Calculated properties

revTPSS gives cubic Ru-Al compound Ru3Al (Fm-3m) a net magnetic moment of 0.33 μB/atom.

MACE-MPA-0 (machine-learned potential) predicts that orthorhombic Cu3AsS4 (Pmn2_1) ((100)-plane biaxial strain: +0.5%) (remark: without LO-TO splitting) has a highest zone-center phonon frequency of 292 cm-1.

PBEsol gives rhombohedral lithium magnesium germanide LiMg3Ge8 (R-3m) a density of states within about 0.4 eV of the Fermi level of 0.191 states/eV per atom, a shear modulus (Hill average) of 29.54 GPa, a Young's modulus (Hill average) of 74.93 GPa, an elastic constant C11 of 108.0 GPa, an elastic constant C12 of 29.49 GPa and an elastic constant C13 of 33.75 GPa.

PBEsol gives rhombohedral mercury lead sulfide HgPb4S5 (R-3m) a computed band gap of 0.42 eV.

vdW-DF3-opt2 gives tetragonal Ta-Ru-Al compound TaRu5Al4 (P4/mmm) a density of states within about 0.2 eV of the Fermi level of 0.597 states/eV per atom.

RPA@r2SCAN gives orthorhombic Pt-Pd-Ag compound PtPdAg4 (Pmmm) a formation energy of -0.02 eV/atom.

PBEsol+D3(BJ) predicts that triclinic HgGaAlTeS2Se (P1) has a mean electron effective mass of 0.17 m_e.

r2SCAN gives Sr2CaAu (P4mm) a phonon-limited resistivity at 300 K of 17.4 μΩ cm.